HSE06 on r2SCAN geometries predicts that an In atom (neighbours O at 2.11, 2.19, 2.21, 2.23 and 2.41 Å; H at 1.76 Å; nearest metal Ga at 3.01 Å; 1.76 Å from the defect) at interstitial H (charge -1; as H on metal; nearest metals In at 1.8 Å, In at 2.8 Å, Zn at 3.1 Å, Ga at 3.1 Å and Zn at 3.3 Å) in a-InGaZnO₄ model prepared by cooling at 270 K/ps (remark: such values missed their lab check, which had only other elements; a learned potential made the glass; usually not the lowest form at this charge) has a quadrupole coupling constant C_Q of ¹¹⁵In of -337 MHz and an asymmetry parameter η of the electric field gradient tensor of 0.21. PBEsol ΔSCF on r2SCAN+rVV10 geometries gives a C atom (bonded to H, 2 C and Mg; C-C 1.41 to 1.42 Å, C-Mg 2.48 Å; one of 5 alike) of intact adsorbed MgCp2 on Mo(110)-(2×1)-O (θ = 1/2, 3-fold hollow sites) (at a coverage of 0.89/nm²) (remark: not checked against measurements; partly dissociated, with a bond stretched by over 18%) a core-level C 1s binding-energy shift (relative to C bonded to H, 2 C and Mg in gaseous MgCp2, after adding the adsorbate-free surface's work function) of -1.12 eV. r2SCAN gives the (V(O) + Hᵢ) complex in c-In₂O₃ (total spin moment of 0 μB in the +3 charge state and 1 μB in the +2 charge state) (remark: one charge is never the lowest (negative U); the pair isn't bound at some charges; the host also self-traps holes; such values missed their lab check) an emission linewidth at 0 K for hole capture by the +2 charge state of 0.36 eV. ωB97M-V//PBE0-D3(BJ) gives the gas-phase reaction Ta(N(CH3)2)5 → TaH(N(CH3)2)4 + CH3NCH2 (remark: not checked against measurements) a ΔH_r(T = 298 K) of 156.6 kJ mol⁻¹. HSE06 predicts that Ta(Hf) in monoclinic HfO₂ [P2₁/c] (most stable geometry for each charge state) (remark: not checked against measurements) has a formation energy change ΔE_form at the VBM for defect charge +1 and a -1.5% hydrostatic change in cell volume of -80 meV, a formation energy change ΔE_form at the VBM for defect charge +1 and a +1.5% hydrostatic change in cell volume of 63 meV, a change in defect formation energy at -2% biaxial strain in the (001) plane for charge state +1, with the Fermi level at the VBM of -244 meV, a change in defect formation energy at +2% biaxial strain in the (001) plane for charge state +1, with the Fermi level at the VBM of 163 meV, a ΔE^f (q = +1, E_F = E_v, σ ∥ [100], ε = -1%) of -59 meV and a ΔE^f (q = +1, E_F = E_v, σ ∥ [100], ε = +1%) of 58 meV. ωB97M-V//PBE0-D3(BJ) predicts that the gas-phase reaction BCl2(O2CH) → BCl2 + O2CH (remark: not checked against measurements) has a bond dissociation enthalpy (BDE) at 298 K of 552.7 kJ mol⁻¹, a ΔG_r at 298 K and 1 bar of 503 kJ mol⁻¹, a ΔG_r at 500 K and 1 bar of 468 kJ mol⁻¹ and a ΔG_r at 700 K and 1 bar of 433 kJ mol⁻¹. optB88-vdW on rev-vdW-DF2 geometries gives an ordered monolayer of the aminosilane C22H49NSi (O-H* + R-SiMe2(NMe2) → O-SiMe2R* + HNMe2, R = octadecyl) on 4H-SiC(0001), with one OH on each top Si atom (remark: not checked against measurements; on the hexagonally stacked one of this polytype's two terraces; a small difference, which magnifies errors) an energy change per molecule added on taking the packing density from 2.04 to 2.44 per nm² (negative if energy is released) of -1.5 eV and an energy change per molecule added on taking the packing density from 2.44 to 3.05 per nm² (negative if energy is released) of -1.9 eV. r2SCAN gives O interstitial in amorphous In-Ga-Zn-O (In:Ga:Zn = 1:1:2) (site with a peroxide configuration at q = 0, O–Ga = 1.93 Å and O–In = 2.19 Å on one O, O–In = 2.07 Å and O–Zn = 2.20 Å on the other) (remark: a learned potential made the glass; not checked against measurements, and a related check on crystals missed; a single hole may be bound too weakly; one site in one model) a trap depth E_c − E_t (0/-1) of 0.73 eV, a trap depth E_c − E_t (-1/-2) of 0.81 eV, a trap level E_t − E_v (0/-1) of 0.65 eV and a trap level E_t − E_v (-1/-2) of 0.56 eV. scalar-relativistic Hartree-Fock gives an isolated neutral Br–Cd atom pair (lowest electronic state found, relative to the separated-atom limit) (remark: not checked against measurements) a potential energy of interaction with the atoms 0.7 Å apart of 832.2 eV, a potential energy of interaction with the atoms 0.8 Å apart of 513.1 eV, a potential energy of interaction with the atoms 0.9 Å apart of 314.3 eV, a potential energy of interaction with the atoms 1 Å apart of 194.3 eV, a potential energy of interaction with the atoms 1.1 Å apart of 122.9 eV and a potential energy of interaction with the atoms 1.2 Å apart of 79.60 eV. r2SCAN predicts that Sn on Zn's site in zinc-blende ZnS [F-43m] (net spin 0 μB at charge +2 and 1 μB at charge +1) has a ΔQ in the one-dimensional configuration coordinate diagram (+2/+1) of 2.22 amu^½ Å and a ΔR_max between charge states +2 and +1 of 0.15 angstrom. r2SCAN+rVV10//rev-vdW-DF2 gives CCHCHCHC adsorbed on Si-terminated ZrSi2(021) (axes c < a < b) (remark: the same calculation in rev-vdW-DF2 missed its lab check) a formation energy referenced to gas-phase CH₄ and H₂ of 6.90 eV. r2SCAN+rVV10 predicts that the band of the symmetric Cu-N stretch of NH bonded to C and two Cu (one mode per cell) at the reacting site after the step aniline → NHPh* + H* (aniline dissociates at a bond to H) on bare Cu(111) (0.9 nm² cell) (remark: such values missed their lab check in r2SCAN+rVV10; the product may have lower forms) has a wave number (harmonic) of 344 cm^-1 and a harmonic vibrational frequency upon H-to-D isotopic substitution of 325 cm^-1. r2SCAN+rVV10 predicts that a C atom (in C6H14O3V; bonded to H, O and 2 C; one of 2 alike) of the adsorbed product of the step O-H* + VO(OiPr)3 → O-VO(OiPr)2* + iPrOH on (101) face of alpha-cristobalite SiO₂ carrying 4.9 hydroxyls per square nanometre as single silanols (at a coverage of 0.61/nm²) (remark: the product may have lower forms) has a bond length d(C-H) of 1.09 angstrom, a bond length d(C-O) of 1.45 angstrom, a C–C bond length of 1.51 angstrom and a height along the surface normal, measured from the adsorbate-free slab's topmost heavy atom of 2.3 angstrom. PBEsol predicts that polar orthorhombic (Pca21) HfO2 with La on 18.8% of the cation sites and compensating vacancies on 4.69% of the O sites (stress-free, one quasi-random Hf26La6O61 cell, single domain, axis 1 the long one and 3 along the polarization as counted from fluorite) (remark: not checked against measurements; the polar phase is strongly distorted) has a stiffness tensor element c44 of 74 GPa, a stiffness tensor element c55 of 66 GPa and a stiffness tensor element c66 of 68 GPa. HSE06//r2SCAN+rVV10 gives the removal of one surface atom as ZrF4(g) on rearranged form of fluorinated monoclinic ZrO2(-111), with F, after adsorbing 4.5 HF per nm² (1.33 nm² cell) (remark: not checked against measurements; a rebuilt layer, which a real surface needn't reach; an upper bound) an energy required for removal at the least strongly held site found, any ligands being taken from the surface of 1.73 eV. r2SCAN predicts that an In atom (neighbours O at 2.07, 2.08, 2.15 and 2.18 Å; nearest metal In at 3.16 Å; 1.89 Å from the defect) with the most spin in its sphere at an O vacancy holding one H (charge 0; as H on metal; the missing O was bonded to 3 In and 1 Ga; nearest metals In at 1.8 Å, In at 1.9 Å, In at 2.5 Å, In at 3.3 Å and In at 3.4 Å) in amorphous 4:1:1 indium-gallium-zinc oxide (remark: not checked against measurements; a learned potential made the glass; it may ionize in a larger cell; this method's Ga and In couplings were 30 to 70% too small in two measured radicals; the isotropic part lacks core polarization; this form is never the stable one in HSE06) has a ¹¹⁵In isotropic hyperfine coupling constant of 1748 MHz, a weakest principal hyperfine coupling to the indium-115 nucleus of 1692 MHz, a second-strongest principal hyperfine coupling to the indium-115 nucleus of 1697 MHz and an A_max(¹¹⁵In) (hyperfine principal value of largest magnitude) of 1856 MHz. r2SCAN + harmonic transition-state theory gives a Si dangling bond (backed by three Si, a centre of the Pb family) near the interface of interface between SiO₂ and Si(110) (0.7 Å into the Si from interface 2, total charge 0, reaction: Si• + H2 → Si-H + H) (remark: one path at one site in one model; the released atom ends up bonded, not free; only H's modes are counted; no tunnelling; the same calculation in HSE06 missed its lab check) a deuterium kinetic isotope effect (k_H/k_D) on the forward rate constant at 125 °C of 5.1, a deuterium kinetic isotope effect (k_H/k_D) on the forward rate constant at 400 °C of 3.0, a reverse H/D kinetic isotope effect at 125 °C of 3.3 and a reverse H/D kinetic isotope effect at 400 °C of 2.1. PBEsol (partly with r2SCAN force constants) + T-matrix and Boltzmann transport gives H(C) in cubic diamond (C) (q = +1, H relaxed off-site, no electron–phonon scattering, defect density 1e20 cm⁻³) (remark: the same calculation in r2SCAN missed its lab check on dopants that give free carriers; from a small supercell, whose images affect the defect strongly) a LTC at 300 K with the defect modelled solely by its mass difference ΔM of 1650 W/mK and a lattice thermal conductivity κ_L at 300 K including only the force-constant perturbation of the defect of 621 W/mK. optB88-vdW//PBE0-D3(BJ) predicts that the gas-phase reaction Al(CH3CH(CH2)CH3)2Br → AlBr + CH3CH(CH3)CH2CH2CH(CH3)CH3 (remark: not checked against measurements) has a ΔH_r(T = 298 K) of 81.5 kJ mol⁻¹. rev-vdW-DF2 gives the loss of one O atom from adsorbed HCO to the Ni/Si-terminated NiSi(111) surface, leaving CH* and O* a TS C···O distance (bond cleavage) of 1.92 angstrom, a magnitude of the imaginary vibrational wavenumber at the saddle point, slab kept rigid of 372 cm^-1, a total net Bader charge of the adsorbed species in the TS geometry of -2.17 e and a ZPVE correction to the forward barrier height of -0.06 eV. r2SCAN+rVV10 gives the reaction Hf(NMe2)4 → C8H23HfN4* + H* (by C-H scission, on the surface's metal atoms; Hf(NMe2)4 = tetrakis(dimethylamido)hafnium) at a full inhibitor layer of aniline (bound by aniline → C6H6N* + ½ H2; 4.5 per nm²) on TiN(100) (clean surface) (lateral cell area: 1.78 nm²) (remark: not checked against measurements; from a constrained structure, not a true saddle; its electronic state is in doubt) an activation energy E_a referenced to the adsorbed state of 3.49 eV. r2SCAN predicts that hcp Ru(10-10) with an ordered adlayer of one O atom per primitive surface cell (cut with its top layer 0.78 Å above the next, primitive surface cell) (remark: the layer's order was imposed) has an average interfacial Ru-O bond length (added atoms to substrate) of 2.00 angstrom. transition-state theory on rev-vdW-DF2//r2SCAN+rVV10 gives the reaction [C4H9O3P]H* + Ru(EtCp)2 → [C4H9O3P]Ru(EtCp)* + EtCpH (Ru(EtCp)2 = bis(ethylcyclopentadienyl)ruthenium) at a full inhibitor layer of butylphosphonic acid (bound by BuPO3H2 + H* → PC4H10O3* + H2; 5.1 per nm²), less one molecule per cell, on Si(100)-(2×1):H with one H per dimer atom (lateral cell area 1.18 nm², under 10 Pa of gas) (remark: not checked against measurements; with estimated vibrations) a k_B T² d ln k_des/dT for the gaseous product at 250 °C of 0.93 eV and a log10(k_des/s⁻¹) of the gaseous product at 250 °C of 8.8. PBE0-D3(BJ)//ωB97X-D3(BJ) gives the gas-phase ion-pair formation e⁻ + Ru(Me-amd)2(CO)2 → Ru(Me-amd)(CO)2⁺ + Me-amd⁻ + e⁻ (Me-amd: N,N'-dimethylacetamidinato) (remark: not checked against measurements; a ground state's spin is unsure) a thermodynamic threshold energy at 0 K of 8.46 eV.